DFT results

DFT (r2SCAN) run on Fe₁₆U₆Si₇ (#225) finished: average volume of uranium atoms by Bader partitioning = 21.0 Å^3, average volume of iron atoms by Bader partitioning = 12.0 Å^3, average volume of silicon atoms by Bader partitioning = 14.8 Å^3
DFT (r2SCAN) run on CuBS2 (I-42d) finished: ratio of bulk modulus to shear modulus = 1.77, vl = 7.26 km s⁻¹, transverse elastic wave velocity vt = 4.12 km s⁻¹, average speed of sound = 4.58 km s⁻¹, Debye temperature TD = 565 K, minimum phonon thermal conductivity = 1.5 W/m·K
r²SCAN+rVV10 run on IrSr₂P (#11) finished: P-site Vzz = -2.65 ×10²¹ V/m², P-site field-gradient asymmetry parameter = 0.47
DFT (r2SCAN) run on Zn₃RuMg₂ (#166) finished: C11 = 155 GPa, C12 = 66.1 GPa, C13 = 65.4 GPa, C33 = 220 GPa, C44 = 50.8 GPa, C14 = 13.1 GPa
DFT (r2SCAN) run on CoZnGe (P4/nmm) finished: rigidity modulus = 60.6 GPa, elastic modulus (E) = 158 GPa, Poisson coefficient = 0.30, ρ = 7.96 g cm⁻³, bulk modulus under hydrostatic loading = 133 GPa, universal anisotropy index (5G_V/GR + KV/KR − 6) = 0.46
r²SCAN+U run on VBaSi₂O₇ (#63) finished: mean V spin moment together with the spin it induces in its surroundings = 1 μB
DFT (r2SCAN) run on HfMgLi₂S₄ (#119) finished: Hf 5d orbital occupancy per atom = 2.6, S 3p orbital occupancy per atom = 5.1, sulfur 3p band centre (filled states only, valence band top at zero) = -2.24 eV
DFT (r2SCAN) run on MgCaP (#139) finished: rigidity modulus = 48.4 GPa, elastic modulus (E) = 114 GPa, Poisson coefficient = 0.18, ρ = 2.49 g cm⁻³, bulk modulus under hydrostatic loading = 59.7 GPa, universal anisotropy index (5G_V/GR + KV/KR − 6) = 0.26
DFT (r2SCAN) run on La₂C₂S (#15) finished: formation enthalpy = -1.20 eV atom⁻¹
r²SCAN+rVV10 run on FrNa4I5 (C2/m) finished: formation enthalpy = -1.47 eV atom⁻¹
DFT (r2SCAN) run on ZnAuPt₂Sc₄ (#166) finished: Zn-site Vzz = -1.22 ×10²¹ V/m², Zn-site field-gradient asymmetry parameter = 0.00, size of the Zn NMR quadrupolar coupling CQ = 3.59 MHz, highest nuclear quadrupole resonance frequency of zinc = 1.08 MHz
r²SCAN+rVV10 run on LiGeSbTe₃ (#156) finished: conduction-band density-of-states effective mass = 1.3 m_0, conduction band effective density of states Nc at 300 K = 3.7e+19 cm⁻³, energy separation between the two lowest conduction bands = 0.02 eV, effective mass of holes = 0.34 m_0, hole DOS effective mass = 1.4 m_0, NV (300 K) = 4.3e+19 cm⁻³